Simulation summary

Formula	System	Method	Remark	ΔE_seg of the lowest-energy segregation site vs. the most stable bulk Ru site (negative = favourable) [eV]
C-decorated (10-13)[1-210] symmetric tilt grain boundary in hcp Ru	1.5 solutes per nm² of boundary	DFT (PBEsol)	the same calculation in r2SCAN missed its lab check	-1.43